rammelsbergite (NiAs₂), +0.75% equibiaxial strain in (001) by DFT (PBEsol) => electronic DOS in a window of about ±0.2 eV centered on the Fermi energy 0.411 states/eV per atom, ΔE vs. the undeformed cell 0.942 meV atom⁻¹, mean in-plane stress σ∥ (positive = tensile) 1.341 GPa
cubic intermetallic Nb₆InGa in Pm3̄, #200 by HSE03 (remark: doubtful: the cell's symmetry or starting geometry may have kept it from a lower structure) => electronic DOS in a window of about ±0.2 eV centered on the Fermi energy 1.172 states/eV per atom